{"formula": "OH-terminated α-cristobalite SiO2(101) with 4.9 single Si-OH groups per nm²", "case": "band of the Si-O stretch of OH bonded to Si (the higher in wavenumber of 2 such; one mode per cell) at the reacting site after the step Zn-O-H* + Hf(NMe2)4 → Zn-O-Hf(NMe2)3* + HNMe2 (earlier: ZnMe2 binds at O-H and loses Me as CH4, then H2O replaces the grafted group's Me with OH, releasing CH4), A_cell = 1.6 nm²", "xc": "rev-vdW-DF2", "remark": "such values missed their lab check in r2SCAN+rVV10; the product may have lower forms", "harmonic wavenumber [cm-1]": 960}